Computed values

Crystal	Space group	Theory	E_f [eV atom⁻¹]	observed
Pb2ScLu3Te2	R-3m	r2SCAN	-0.97	-
In4Pa3	P4/mbm	r2SCAN	-0.06	-
SnIrZr	P-62m	r²SCAN+rVV10	-0.83	-
LiF	I41md	r²SCAN+rVV10	-2.95	LiF (rock salt, Fm-3m): formation enthalpy -146 kcal/mol
KSn2P3O12	R-3c	r2SCAN	-2.29	-
TiCu2Be3	P6/mmm	PBEsol	-0.17	-
Pt4YbGe12	Im-3	r2SCAN	-0.33	-
P4S	Amm2	HSE06+D3	-0.05	-
Ba2RbI4Cl	I4/mcm	r²SCAN+rVV10	-2.13	-
Ga2RuTh	Cmcm	PBE	-0.56	-
fergusonite YNbO4	C2/c	r2SCAN	-3.46	-
Zn2Ag3Y	P6/mmm	r2SCAN	-0.18	-
Pd2HgSe3	R-3m	r²SCAN+rVV10	-0.30	-
Pt2TeI2	I-4m2	r²SCAN+D4	-0.23	-
ZnAsP	Pna21	r2SCAN	-0.25	-
Cs2Rb2(N3)3Br	Pn-3	r2SCAN	-0.43	-
YSbTe4	P4/nmm	LDA	-0.65	-
Zn2BaLi6	P-3m1	r2SCAN	-0.04	-
CsSnF3	R3c	r²SCAN+rVV10	-2.71	-
CdCaGe2O6	R3	HSE06	-1.90	-
MgNaP	P4/nmm	r²SCAN+rVV10	-0.76	-
Ca3GeSe2S2	Cm	r2SCAN	-1.83	-
NbNiGe	Pnma	r2SCAN	-0.53	-
AlNaRb2Cl6	Fm-3m	r²SCAN+rVV10	-2.15	-
SrPt	P63/mmc	r2SCAN	-0.91	-
ZrI3	P63/mcm	r²SCAN+D4	-1.12	formation enthalpy -431 kJ/mol (hexagonal)
Ag5PS4Cl2	Amm2	r2SCAN	-0.40	-
Ga2LiAsSe2	I-4m2	HSE06	-0.83	-
GaLiH4	I-4	r²SCAN+rVV10	-0.13	-
ZrLi2Cl6	R-3	r²SCAN+D4	-2.16	-
rock-salt CaSe	-	HSE06	-2.21	formation enthalpy -368.2 kJ/mol (single crystal, 298 K)
ZrHg3Te2Br6	C2/c	r²SCAN+rVV10	-0.92	-